With PBEsol on HSE06 geometries, we obtain for the point defect Cu_Hf in monoclinic hafnium dioxide (charge -1, spin 1, about C1 symmetry, nucleus: Cu with 6 O at 1.92 to 2.31 Å, part of the defect and with the most spin) (remark: transition-metal guests' couplings missed their lab check; the ground state is unsure; the orbital term is left out, and may be large) a ⁶³Cu anisotropic hyperfine constant b (A∥ = a + 2b) of -12.3 MHz.
Calculations on the third transition state in the aqueous cleavage of the Si-Si bond of Si(OH)2F-SiH3 (a cluster model of silicon) by OH⁻ (3 further explicit waters, etchant at 1 mol/L, associative path; at this point: H transfer) with B3LYP-D4/C-PCM yield a Si–Si(leaving group) distance of 4.100 Å and an imaginary frequency magnitude of 976 cm⁻¹.
Calculations on the reaction Mo(MeCp)(CO)2(NO) → Mo(MeCp)(CO)(NO)* + CO (Mo(MeCp)(CO)2(NO) = dicarbonyl(methylcyclopentadienyl)(nitrosyl)molybdenum) on a-SiO₂ with a surface OH coverage of 4.1 per nm² (10 Pa gas pressure, 1.45 nm² cell) with transition-state theory on r2SCAN+rVV10 (remark: this method missed its lab check on sticking probabilities; a lower path may exist; one patch of a glass that a learned potential made; the slab has a lower form; with estimated vibrations) yield a log10 of the attempt frequency for reaction from the adsorbed state in s⁻¹ at 250 °C of 13.3 and a log k (base 10, k in s⁻¹) for the surface reaction from the adsorbed state at 250 °C of -5.2.
With DD-r2SCAN, we obtain for P_Si–P_Si in β-silicon nitride (global-minimum configuration found for each charge state) (remark: the pair may not be bound; not checked against measurements) a transition level ε(+2/0) measured from the VBM of 3.49 eV, a dε(+2/0)/dP, referenced to the VBM of 13 meV/GPa and a pressure coefficient of the (+2/0) transition level relative to the conduction band, as depth below the CBM of 1 meV/GPa.
With r2SCAN+rVV10, we obtain for Si-alloyed polar Pca2₁ ZrO₂ with Si on 6.25% of cation sites ((111) film, -2% biaxial strain, one Zr₃₀Si₂O₆₄ SQS) (remark: not checked against measurements; the polar phase is strongly distorted) an a lattice parameter of 5.264 Å, a lattice parameter b of 5.016 Å and a c-axis lattice constant of 5.038 Å.
With r2SCAN+rVV10, we obtain for Ca-doped wurtzite Al₀.₆₇Sc₀.₃₃N with 12.5% cation substitution and compensating N vacancies on 4.17% of N sites (relaxed lattice parameters and positions (zero stress), one Al₂₆Sc₁₆Ca₆N₄₆ SQS, no configurational averaging) (remark: linear only in small strains) an open-circuit LA velocity along c, vL^D of 8.03 km s⁻¹.
Calculations on Si substituting for Ti at the asymmetric 82° grain boundary (-1 3 -2)/(-1 0 1) in C54 TiSi2 (lowest arrangement found, 2.48 antisite atoms per nm², with a the shortest axis and c the longest) with r2SCAN + Landauer transport (remark: this method missed its lab check on pure metals' clean boundaries) yield a specific resistance of 2.23 fΩ m², an average reflection probability R for electrons incident from the (1̄ 3 2̄) grain of 58.1 %, an average reflection probability R for electrons incident from the (1̄ 0 1) grain of 59.2 % and a G/A (Landauer) of 0.2634 ×10¹⁵ S/m².
Calculations on an O atom (bonded to 1 In, 1 Ga and 1 Zn; 3.65 Å from the defect) at an O vacancy (charge 0; the missing O was bonded to 1 In, 1 Ga and 1 Zn; nearest metals Ga at 1.5 Å, Zn at 1.8 Å, In at 1.8 Å, In at 3.4 Å and Zn at 3.4 Å) in a-InGaZnO₄ obtained at a quenching rate of 3 K ps⁻¹ with r2SCAN (remark: such values missed their lab check; a learned potential made the glass) yield an oxygen-17 quadrupolar coupling C_Q of 3.33 MHz and an EFG tensor asymmetry of 0.69.
With CCSD(T)//ωB97X-D3(BJ), we obtain for the gas-phase ion-pair formation e⁻ + AlMe(NHtBu) → Al(NHtBu)⁺ + CH3⁻ + e⁻ (remark: not checked against measurements) a 0 K thermochemical threshold energy of 9.47 eV.
With r2SCAN+rVV10, we obtain for Nb_W with adjacent adsorbed H in monolayer 2H-WS₂ without substrate (remark: the same atoms are lower as another defect; not checked against measurements) a complex binding energy for neutral pair from neutral constituents (positive means attraction) of 1.62 eV.
Calculations on a 180°-twisted heterobilayer of SnSe₂ atop ZrSe₂ with the stacking sequence AbC BaC (registry given bottom first, anions in caps, strained to a shared lattice constant a) with LDA (remark: not checked against measurements) yield an E − E(AbC AcB) of 24.35 meV per unit cell, an interlayer spacing d (between the facing atomic planes) of 2.947 Å, an electrostatic potential step Δφ across the slab (vacuum above minus below) of -62.8 mV, an interlayer shear mode (SM) frequency for rigid layers of 11.3 cm⁻¹ and a rigid-layer breathing mode frequency of 31.0 cm⁻¹.
Calculations on the polar dissociation of an isolated RuF₂Cl molecule to RuF₂⁺ and Cl⁻ by electron impact with CCSD(T)//ωB97X-D3(BJ) (remark: not checked against measurements) yield a 0 K thermochemical threshold energy of 9.32 eV.